At the r2SCAN on r2SCAN+rVV10 geometries level, a freestanding (11-20)-oriented α-Al<sub>2</sub>O<sub>3</sub> (corundum structure, R-3c) film 6 cation layers thick (indices referred to a 4.8 × 4.8 × 13.0 Å cell, 1 × (2 N substituting for 3 O) per 36 Å² surface cell on each side) (remark: not checked against measurements) shows a surface energy σ (mean of both faces, relative to the crystal and free NH3 and H2O at 0 K) of 4.61 J/m², an E<sub>rel</sub> (ref. bulk α corundum R-3c + free NH<sub>3</sub> + free H<sub>2</sub>O, T = 0 K) of 852.5 meV per cation, a total energy change from the clean film per replacement of 3 O by 2 N, with NH<sub>3</sub> uptake and H<sub>2</sub>O release (exothermic if negative) of 5.149 eV and a magnitude of the vacuum-level step across the film of 0.00 eV.